| crystal | case | method | remark | result |
|---|---|---|---|---|
| free-standing HfO2 slab (parent phase: tetragonal P42/nmc, orientation: (101), cation layers: 5) | Miller indices referred to a 3.6 × 3.6 × 5.2 Å cell, 3 H2O adsorbed per 45 Å² surface cell on each side | r2SCAN+rVV10 | not checked against measurements; it may have no barrier to the lower form; only metastable | average bond length d_avg of surface O coordinated to 3 metal atoms 2.11 Å; mean net Bader charge of surface O coordinated to 3 metal atoms -1.32 e; average bond length d_avg of surface O coordinated to 4 metal atoms 2.24 Å; mean net Bader charge of surface O coordinated to 4 metal atoms -1.32 e; average metal–OH bond length of surface μ_1-OH 2.07 Å; average Bader charge of surface OH bonded to 1 cation -0.69 e |
| freestanding (211)-oriented antipolar Pbca Hf0.5Zr0.5O2 thin film with a thickness of 5 cation layers | hkl relative to a 10.0 Å × 5.2 Å × 5.1 Å cell, alternating Hf and Zr cation planes, each surface covered with 8 H2O per 90 Å² cell | r2SCAN+rVV10 | not checked against measurements; some molecules are loosely bound and turn easily; sensitive to the arrangement of H | ⟨M–O⟩ bond length of 3-coordinated O at the higher-vacuum-level termination 2.11 Å; average Bader charge of O bonded to 3 cations at the surface with the higher vacuum level -1.31 e; ⟨M–O⟩ bond length of 4-coordinated O at the higher-vacuum-level termination 2.17 Å; average Bader charge of O bonded to 4 cations at the surface with the higher vacuum level -1.34 e; mean bond distance of OH attached to 1 cation on the side with the higher vacuum level 2.15 Å; mean QTAIM charge of OH bonded to 1 cation at the surface with the higher vacuum energy level -0.70 e |
| free-standing ZrO2 slab (parent phase: tetragonal P42/nmc, orientation: (101), cation layers: 2) | Miller indices referred to a 3.6 × 3.6 × 5.2 Å cell, 4 H2O adsorbed per 45 Å² surface cell on each side | r2SCAN+rVV10 | not checked against measurements | average bond length d_avg of surface O coordinated to 3 metal atoms 2.12 Å; mean net Bader charge of surface O coordinated to 3 metal atoms -1.30 e; average bond length d_avg of surface O coordinated to 4 metal atoms 2.26 Å; mean net Bader charge of surface O coordinated to 4 metal atoms -1.34 e; average metal–OH bond length of surface μ_1-OH 2.11 Å; average Bader charge of surface OH bonded to 1 cation -0.70 e |